Computed values

Calculations on TiCuAl in P6$_{3}$/mmc with EAM (force field) (remark: doubtful: it relaxed to a cell whose proportions differ from the given one's by over 8%; without LO-TO splitting) yield a top zone-centre optical mode of 303 1/cm.